Computed values

* gas-phase dissociative ionization e⁻ + Mo(OEt) → Mo⁺ + OEt + 2 e⁻: CCSD(T)//ωB97X-D3(BJ) (remark: not checked against measurements; a structure keeps a stray imaginary mode) thermochemical threshold energy at 0 K 10.15 eV